DFT results

| Formula | Symmetry | Case | Theory | Remark | Total magnetic moment per cell [Bohr magnetons] | Largest single-site spin moment (m_max) [Bohr magnetons] |
|---|---|---|---|---|---|---|
| pyrite platinum dinitride | - | Ni substituting for N (Ni_N), site fraction 1/16 | mBJ | - | 1 | 0.843 |
| Rb2PdH4 | I4/mmm | Ba substituting for Rb (Ba_Rb), site fraction 1/8 | HSE06 | doubtful | 0.250 | 0.012 |
| ordered Cd0.2Hg0.4Zn0.4Te | P1 | Sn substituting for Zn (Sn_Zn) (site 2 of 2), site fraction 1/6 | r2SCAN+D3(BJ)-ATM | - | 0.000 | 0.000 |
| Cd2SnO4 (cadmium orthostannate) | Pbam | Zn substituting for Sn (Zn_Sn), site fraction 1/4 | GGA-PBEsol | - | 2 | 0.270 |
| In5Ga2P4As3 | Cm | neutral As vacancy defect (Vac_As) (site 3 of 3), supercell of 42 atoms | LDA | doubtful: the moment doesn't fit the electron count, so bands are partly filled on this k-mesh | 0.552 | 0.111 |
| Mg2GeO4 (magnesium orthogermanate) | Fd-3m | P substituting for O (P_O), site fraction 1/32 | LDA | - | 1 | 0.805 |
| MgZnSe2 | P3m1 | neutral Zn vacancy (site 3 of 3), 36-atom cell | GGA-PBEsol | doubtful: the moment doesn't fit the electron count, so bands are partly filled on this k-mesh | 0.981 | 0.125 |
| BeZnSe2 | P-4m2 | neutral Zn vacancy defect (Vac_Zn), supercell of 32 atoms | r²SCAN | doubtful: the moment doesn't fit the electron count, so bands are partly filled on this k-mesh | 1.624 | 0.183 |
| SrAl4O7 (strontium dialuminate) | C2/c | Na substituting for Al (Na_Al) (site 1 of 2), site fraction 1/8 | LDA | - | 2.002 | 0.525 |
| Rb2PbTe2 | Ibam | neutral Rb vacancy defect (Vac_Rb), supercell of 30 atoms | r2SCAN+rVV10 | - | 0.983 | 0.133 |
| InSb2Se3 | P-3m1 | neutral Sb vacancy defect (Vac_Sb) (3-fold site), supercell of 48 atoms | rVV10 | doubtful: the moment doesn't fit the electron count, so bands are partly filled on this k-mesh | 0.777 | 0.079 |
| Mg3Cd2HgS6 | P3m1 | Li substituting for Hg, 1 in 4 | M06-SX | doubtful | 0.000 | 0.000 |
| GaAlP2 | P3m1 | neutral P vacancy (site 7 of 8), 48-atom cell | GGA-PBEsol | doubtful: the moment doesn't fit the electron count, so bands are partly filled on this k-mesh | 0.875 | 0.058 |
| NaGdS2 (sodium gadolinium sulfide) | R-3m | neutral Na interstitial (Na_i), supercell of 28 atoms | GGA-PBEsol | doubtful | 48.71 | 6.727 |
| SiC (carborundum) | - | P substituting for Si (P_Si) in a sheet, dopant: P, 2.78% | GGA-PBEsol | - | 1 | 0.123 |
| Cd3S2Se | R3 | Sb substituting for Se (site 2 of 2), 1 in 4 | r2SCAN+D3(BJ) | - | 1 | 0.252 |
| TiVMo2O10 | P4 | Nb substituting for Mo (Nb_Mo), site fraction 1/4 | N12 | - | 1.001 | 0.410 |
| tetragonal lanthanum orthovanadate | - | Gd substituting for vanadium (Gd_V), site fraction 1/6 | GGA-PBEsol | - | 5 | 6.368 |
| CsLiFeS2 | Cmme | Br substituting for S, 1 in 12 | r²SCAN | - | 23 | 3.381 |
| AgBC4N4 (silver tetracyanoborate) | P-43m | Ga substituting for N (Ga_N), site fraction 1/16 | r²SCAN | - | 2 | 0.809 |
| NaBaIrH6 | F-43m | neutral Na on the Ir site (Na_Ir), supercell of 72 atoms | r²SCAN | - | 2 | 0.128 |
| HgB2C8N8 | P-3m1 | neutral B vacancy, 38-atom cell | r2SCAN+D4 | - | 1 | 0.678 |
| layered perovskite Rb2NiF4 | - | neutral Rb vacancy defect (Vac_Rb), supercell of 28 atoms | AM05 | doubtful | 0.052 | 1.605 |
| SiC2N4 | Pn-3m | Be substituting for Si, 1 in 8 | TASK | - | 2.001 | 0.210 |